Simulation summary

| formula | space group | theory | remark | E_mix (ref. AlN and GaN, both P63mc) [meV per atom] |
|---|---|---|---|---|
| trigonal AlGa7N8 | P3m1 | DFT (LDA) | doubtful: it includes the strain energy of another functional's geometry | 1.997 |